DFT results

compound & symmetry & method & enthalpy of formation [eV atom⁻¹] \\
\hline
cubic thallium manganese osmium oxide (Tl₂MnOsO₆) & #225 & r²SCAN+U & -1.25 \\